Calculated properties

With HSE06+D3, we obtain for AlAsBeTe (space group R3m) a computed least direct gap of 3.04 eV, a computed band gap with spin-orbit coupling of 2.02 eV, a density of 4.55 g/cm³ and an energy above competing phases of 21 meV/atom.
In experiments on GeSe (orthorhombic, Pnma), the band gap is 1.16 eV. Calculations on GeSe (space group Pmmn) with r2SCAN+rVV10 yield a computed band gap of 0.4 eV.
With r2SCAN, we obtain for CsBaPtAu2 (space group Cmcm) a formation energy of -0.6 eV/atom.
With r2SCAN+rVV10, against HSE06's band edges, we obtain for a Ga_Ge center in Ge2I6Zn (space group Pm) (remark: relaxed again to a c axis 6% shorter than its try's) a defect's deepest level, from the nearer band edge of 1.05 eV, a defect's donor level, below the conduction-band bottom of 1.73 eV and a defect's acceptor level, above the valence-band top of 1.05 eV.